Calculated properties

Task: estimate the r2SCAN meta-GGA result for an In atom (with a share of the trapped electrons; neighbours O at 2.13 and 2.42 Å; nearest metal Zn at 3.34 Å; 2.55 Å from the defect) at interstitial H (charge -1; as a hydroxyl; nearest metals Zn at 2.4 Å, In at 2.6 Å, In at 2.6 Å, In at 2.9 Å and Zn at 3.2 Å) in InGaZnO$_4$ (amorphous, low density, 4.75 g/cm³) (remark: a learned potential made the glass; it may ionize in a larger cell; metals trap two of the electrons, and in HSE06 such forms are almost never as stable as charge +1).
Answer: gain ΔN$_s$ in sphere-integrated s-state occupation, referenced to the same atom in the defect-free system 0.37